Zr4Ru3Rh [Amm2]
functional: RPA@r²SCAN
remark: doubtful: the cell and its end members may not have kept one structure
ΔH_mix relative to ZrRh (Cmcm) and ZrRu (Cmcm): 8.862 meV per atom

Zr2RuRh [Amm2]
functional: r²SCAN+rVV10
remark: doubtful: the cell and its end members may not have kept one structure
ΔH_mix relative to ZrRh (Cmcm) and ZrRu (Cmcm): -19.63 meV per atom

Zr4RuRh3 [Amm2]
functional: PET-OMAD-S (machine-learned potential)
remark: doubtful: the cell and its end members may not have kept one structure
ΔH_mix relative to ZrRh (Cmcm) and ZrRu (Cmcm): -16.98 meV per atom